When Li3FeO4 (Pmn21) is calculated with DFT (PBE), the computed least direct gap is 0.40 eV.
When lutetium orthotantalate (Pnc2, orthorhombic) is calculated with HSE06 hybrid DFT, the computed least direct gap is 5.45 eV, the density is 9.28 g/cm³ and the energy above competing phases is 37 meV/atom. As measured, LuTaO4 (phase not stated) has a density of 9.75 g/cm³.
We ran HSE06 hybrid DFT on CsH3 (R3m, rhombohedral) and found that its computed least direct gap is 4.29 eV.
We ran HSE06 hybrid DFT on potassium calcium bromide (Pnma, orthorhombic) and found that its computed least direct gap is 5.98 eV.
When KCu2I3 (Cmcm, orthorhombic) is calculated with HSE06 hybrid DFT, the computed least direct gap is 3.65 eV.
We ran HSE06 hybrid DFT on SnICl (Pnma, orthorhombic) and found that its computed least direct gap is 3.15 eV.
We ran HSE06 hybrid DFT on Rb3TlF6 (P2_1/c, monoclinic) and found that its computed least direct gap is 5.91 eV.
We ran HSE06 hybrid DFT on Fr2TeAt6 (P63mc) and found that its computed least direct gap is 1.59 eV.